| Crystal | Case | Functional | Remark | Largest change in Ru-C bond length on adsorption [Å] | Largest change in C-H bond length on adsorption [Å] |
|---|---|---|---|---|---|
| (benzene)(1,3-cyclohexadiene)ruthenium adsorbed on bare Mo(110) | molecular adsorption, coverage 0.89 nm⁻² | r2SCAN+rVV10 | partly dissociated, with a bond stretched by over 18% | 2.298 | 0.063 |